ZnCs₃Br₅ (#140) was studied in r²SCAN+rVV10, where its number of electrons in occupied 5p states per Cs atom equals 6.0, its barycentre of the filled part of the Cs 5p band referenced to the valence band edge Ev equals -6.66 eV, its number of electrons in occupied 3d states per Zn atom equals 10, its barycentre of the filled part of the Zn 3d band referenced to the valence band edge Ev equals -5.57 eV, its number of electrons in occupied 4p states per Br atom equals 5.7 and its barycentre of the filled part of the Br 4p band referenced to the valence band edge Ev equals -1.14 eV. Within r²SCAN, C36 Fe₂Sc is found to have a number of electrons in occupied 3d states per Sc atom of 2.0, a normalized first moment of the occupied Sc 3d projected density of states about EF of -1.42 eV, a number of electrons in occupied 3d states per Fe atom of 6.8 and a normalized first moment of the occupied Fe 3d projected density of states about EF of -1.99 eV. Within r²SCAN, Tl₄Si₅O₁₂ (#15) is found to have a number of electrons in occupied 2p states per O atom of 5.1 and a barycentre of the filled part of the O 2p band referenced to the valence band edge Ev of -3.60 eV. Ti4Nb2C3Sb3 (C2/c) was studied in r²SCAN, where its number of electrons in occupied 5s states per Sb atom equals 1.6, its normalized first moment of the occupied Sb 5s projected density of states about EF equals -10.02 eV, its number of electrons in occupied 5p states per Sb atom equals 3.5 and its normalized first moment of the occupied Sb 5p projected density of states about EF equals -3.71 eV. C12H24Ca2CoN6O24 (P-1) was studied in r²SCAN+U+rVV10, where its number of electrons in occupied 3d states per Co atom equals 7.2, its barycentre of the filled part of the Co 3d band referenced to the valence band edge Ev equals -2.18 eV, its number of electrons in occupied 2p states per C atom equals 2.1, its barycentre of the filled part of the C 2p band referenced to the valence band edge Ev equals -5.78 eV, its number of electrons in occupied 2p states per O atom equals 4.8 and its barycentre of the filled part of the O 2p band referenced to the valence band edge Ev equals -4.06 eV. HoSeO₃F (#14) was studied in r²SCAN, where its number of electrons in occupied 2p states per F atom equals 5.6 and its barycentre of the filled part of the F 2p band referenced to the valence band edge Ev equals -3.44 eV. Ba₆N₃Br₂Cl (#12) was studied in r²SCAN+rVV10, where its number of electrons in occupied 5p states per Ba atom equals 6.0, its barycentre of the filled part of the Ba 5p band referenced to the valence band edge Ev equals -12.63 eV, its number of electrons in occupied 2p states per N atom equals 4.8, its barycentre of the filled part of the N 2p band referenced to the valence band edge Ev equals -0.50 eV, its number of electrons in occupied 4p states per Br atom equals 5.7 and its barycentre of the filled part of the Br 4p band referenced to the valence band edge Ev equals -4.25 eV. Sr2MgBiSb (Cmc21) was studied in r²SCAN+rVV10, where its number of electrons in occupied 5p states per Sb atom equals 4.9 and its barycentre of the filled part of the Sb 5p band referenced to the valence band edge Ev equals -1.55 eV. Within r²SCAN+rVV10, H₂BOF₃ (#14) is found to have a number of electrons in occupied 1s states per H atom of 0.4, a barycentre of the filled part of the H 1s band referenced to the valence band edge Ev of -6.31 eV, a number of electrons in occupied 2p states per B atom of 0.8, a barycentre of the filled part of the B 2p band referenced to the valence band edge Ev of -4.39 eV, a number of electrons in occupied 2p states per O atom of 4.9 and a barycentre of the filled part of the O 2p band referenced to the valence band edge Ev of -3.65 eV. Pd₂BaGeAs (#139) was studied in r²SCAN, where its number of electrons in occupied 4p states per Ge atom equals 2.9, its normalized first moment of the occupied Ge 4p projected density of states about EF equals -2.88 eV, its number of electrons in occupied 4s states per As atom equals 1.7, its normalized first moment of the occupied As 4s projected density of states about EF equals -11.06 eV, its number of electrons in occupied 4p states per As atom equals 3.9 and its normalized first moment of the occupied As 4p projected density of states about EF equals -3.24 eV. BiBaAs₂ (#12) was studied in r²SCAN+rVV10, where its number of electrons in occupied 4s states per As atom equals 1.8, its normalized first moment of the occupied As 4s projected density of states about EF equals -10.80 eV, its number of electrons in occupied 4p states per As atom equals 3.9 and its normalized first moment of the occupied As 4p projected density of states about EF equals -2.91 eV. Within r²SCAN+rVV10, Bi₂Ba₆ON (#225) is found to have a number of electrons in occupied 2p states per O atom of 5.3, a normalized first moment of the occupied O 2p projected density of states about EF of -4.14 eV, a number of electrons in occupied 2p states per N atom of 4.8 and a normalized first moment of the occupied N 2p projected density of states about EF of -2.14 eV.